Computed values

crystal & space group & measured & theory & remark & LO(Γ) frequency [1/cm] \\
\hline
YAG (Y3Al5O12) & Ia-3d & - & r²SCAN0 & the highest of several & 882 \\
orthorhombic PdSe$_{2}$ & - & - & PBE & the highest of several in any direction & 246 \\
2H-S$_{2}$Sn & P$\bar{3}$m1 & - & r²SCAN+D3 & the highest of several in any direction & 360 \\
anatase O$_{2}$Ti & - & - & BLYP & the highest of several in any direction & 796 \\
perovskite F$_{3}$KMg & Pm$\bar{3}$m & - & BLYP & the highest of several & 508 \\
GeLi$_{2}$O$_{3}$ & Cmc2$_{1}$ & - & PBE+D3 & the highest of several in any direction & 871 \\
osbornite (NTi) & - & - & optB88-vdW & the same as its TO mode, since it is a metal in this method & 515 \\
KLuO$_{8}$W$_{2}$ & C2/c & - & BLYP & the highest of several in any direction & 889 \\
rock-salt CoO & Fm-3m & zone-centre LO phonon 546 cm⁻¹ & vdW-DF3-opt2 & the mean of the levels into which its lower symmetry splits it; the same as its TO mode, since it is a metal in this method & 362 \\
rutile-type F$_{2}$Mn & - & - & PBEsol & the highest of several in any direction & 469 \\
1T-PtS$_{2}$ & - & - & r²SCAN0 & the highest of several in any direction & 356 \\
spinel ZnFe2O4 & Fd-3m & - & PBE0 & the highest of several & 647 \\
α-Li2IrO3 & C2/m & - & B3LYP & the highest of several in any direction & 745 \\
ZrS3 & P21/m & - & RPBE & the highest of several in any direction & 526 \\
gadolinium orthoferrite & Pnma, orthorhombic & - & PBE+D3 & the highest of several in any direction & 549 \\
monoclinic GaTe & C2/m & - & r²SCANh & the highest of several in any direction & 278 \\
xenotime O$_{4}$PTm & - & - & RPBE & the highest of several in any direction & 1124 \\
WOCl4 & I4 & - & r2SCAN & the highest of several in any direction & 922 \\
3R-CuGaO$_{2}$ & - & - & PBE & the highest of several in any direction & 705 \\
tetragonal Na3PS4 & P-421c & - & PBE0 & the highest of several in any direction & 581 \\
spinel Co$_{3}$O$_{4}$ & - & - & r²SCAN+U & the highest of several; with HSE06's ε∞ & 729 \\
pyrochlore Nd$_{2}$O$_{7}$Zr$_{2}$ & - & - & r2SCAN & the highest of several & 668 \\
ZnAl2O4 spinel & Fd-3m & - & r²SCAN+rVV10 & the highest of several & 836 \\
alpha′-Ga$_{2}$S$_{3}$ & Cc & Ga2S3 (γ, F-43m): zone-centre LO phonon 10.8 THz (298 K, infrared reflectivity) & BLYP & the highest of several in any direction & 390 \\
type-a CuF$_{3}$K & - & - & revPBE+D3 & the highest of several in any direction & 468 \\
scheelite-type O$_{4}$SrW & - & - & PBEsol & the highest of several in any direction & 888 \\
Na$_{2}$O$_{7}$Ti$_{3}$ & P2$_{1}$/m & - & HSE06 & the highest of several in any direction & 979 \\
LiO$_{8}$V$_{3}$ & P2$_{1}$/m & - & B3LYP & the highest of several in any direction & 1090 \\
zircon-type O$_{4}$PSc & I4$_{1}$/amd & - & r²SCAN+D4 & the highest of several in any direction & 1210 \\
orthorhombic YFeO3 & Pnma & - & B3LYP & the highest of several in any direction & 641 \\
Cr$_{2}$O$_{4}$Zn & Fd$\bar{3}$m & - & r²SCAN+rVV10 & the highest of several; with HSE06's ε∞ & 723 \\
3R-CuInO$_{2}$ & - & - & HSEsol & the highest of several in any direction & 744 \\